V₂B (space group I4/mcm) by DFT (r2SCAN) => compression modulus 255 GPa
(011) As₂O₅ surface (space group Pnma) by r2SCAN+rVV10 => surface energy per unit area 0.9 J m⁻²
NaTaSiO₅ (space group C2/c) by DFT (r2SCAN) => E_f -3.0 eV atom⁻¹
Pt₂BrCl₃ (space group Cmc2₁) by hybrid DFT (HSE06) => theoretical energy gap 2.5 eV
zircon-type YAsO₄ (space group I4₁/amd) by DFT (r2SCAN) => weighted surface energy γ̄ (Wulff shape) 0.87 J m⁻², percentage area of the main crystallographic form in the equilibrium habit 63 %, flatness of the equilibrium crystal habit 1, elongation of the Wulff polyhedron 1.72, Wulff shape sphericity Ψ 0.84, formation energy at a particle size of 5 nm -2.521 eV atom⁻¹
(101) Sr₂Pt surface (space group Pnma) by DFT (r2SCAN) => work function φ 2.7 eV
HfNb₄O₈ (space group P6₃/mmc) by DFT (r2SCAN) => E_f -2.8 eV atom⁻¹
M'-YTaO₄ (space group P2/c), ion: Cu, by: interstitial, directions: 1 by HSE06 (on a learned potential's structures, which DFT didn't relax again where its forces were small, with any size correction from that potential's own relaxations, and in HSE06's lattice) => copper interstitial migration energy along the most favorable pathway (HSE06) 0.59 eV